## (101) face of alpha-cristobalite SiO2 carrying 4.9 hydroxyls per square nanometre as single silanols, O atom (in a molecule with no bond to the surface; bonded to H and C; accepting an H bond from O, donating an H bond to O; one of 2 alike) of intact adsorbed ethylene glycol, coverage 0.61 per nm²
r²SCAN+rVV10 results
length of the O–H bond: 0.97 Å
length of the O–C bond: 1.43 Å
H···acceptor distance of the hydrogen bond accepted from O: 1.62 Å
H···O distance as donor D in D–H···O: 1.98 Å
Δz above the uppermost heavy atom of the adsorbate-free surface: 1.5 Å